DFT results

Task: estimate the r²SCAN+rVV10//rev-vdW-DF2 result for the formation of CH3C(CH2)(CH3)NH2* and H* from (CH3)3CNH2* on the Mo(110) slab with Cp preadsorbed at a surface density of 2.3 nm⁻² (1.75 nm² cell) (remark: the same calculation in rev-vdW-DF2 missed its lab check on clean surfaces' barriers; the clean surface's cell may differ in width).
Answer: transition-state energy relative to that on the clean surface, both referenced to the gas phase 0.40 eV

Q: What does optB88-vdW//rev-vdW-DF2 give for bond cleavage in CH3CH(CH3)OH* yielding CH3CH(CH3)O* and H* on the (111) facet of Rh after preadsorption of 1.9 C5H4Et per nm² (1.57 nm² cell) (remark: the same calculation in rev-vdW-DF2 missed its lab check on clean surfaces' barriers; it binds differently on the clean surface; the clean surface's cell may differ in width)?
A: The transition-state energy relative to that on the clean surface, both referenced to the gas phase is -0.10 eV.

Task: estimate the rev-vdW-DF2 result for the reaction Ir(hfac)(CO)2* → Ir(CO)2* + hfac* on Ir(111) precovered with 5.6 CO per nm² (1.61 nm² cell, hfac: hexafluoroacetylacetonate) (remark: this method missed its lab check on clean surfaces' barriers; DFT didn't follow the whole path; the clean surface's value is doubtful).
Answer: transition-state energy relative to that on the clean surface, both referenced to the gas phase 1.11 eV

Task: estimate the rev-vdW-DF2 result for the surface step AlH(CH3)2* → AlH(CH3)* + CH3* on NiAl(110), aluminum/nickel-terminated, precovered by 1.2 iPr-dad per nm² (1.64 nm² cell, iPr-dad: 1,4-diisopropyl-1,4-diazabutadiene) (remark: this method missed its lab check on clean surfaces' barriers; the clean surface's cell may differ in width).
Answer: transition-state energy relative to that on the clean surface, both referenced to the gas phase 0.11 eV